Computed values

Ga3AlN4 (space group Pm)
functional: HSE06
assured density-of-states mass of the holes in HSE06: 1.77 mₑ

ZrOTe (space group P4/nmm)
functional: HSE06
assured density-of-states mass of the holes in HSE06: 0.51 mₑ
mean hole mass within the layers in HSE06: 0.319 mₑ